* BaNi₂P₄ [I4/mmm]: r²SCAN formation energy per atom -0.76 eV atom⁻¹
* CaYPd₅As₂ [P4/mmm]: r²SCAN ρλ along the worst axis 39.3 ×10⁻¹⁶ Ω m²
* Ba₂Au₃In₄Ge [P-4m2]: r²SCAN D(EF) 0.54 per eV per atom
* Cs₂Ga₂Sb₂O₇ [P-3m1]: r²SCAN shifted to the HSE06 gap refractive index perpendicular to the c axis at 589 nm 1.85, refractive index at 589 nm for light polarized along c 1.79